Crystal, Symmetry, Case, Theory, Result, lab value
MnMg3O4, R-3m, -, r2SCAN+U, magnetic moment 0.00 μB per atom, -
Cu2Sb-type MnAlGe, P4/nmm, (001) surface, RPBE, adsorption energy of C by RPBE 3.11 eV, -
defect chalcopyrite Ga2HgSe4, -, -, r2SCAN+rVV10, formation energy -0.60 eV per atom, -
body-centered cubic Ag3PO4, -, -, HSEsol, computed least direct gap 1.83 eV; computed band gap with spin-orbit coupling 1.67 eV; density 6.54 g/cm³; energy above competing phases 9 meV/atom, density = 6.37 g/cm³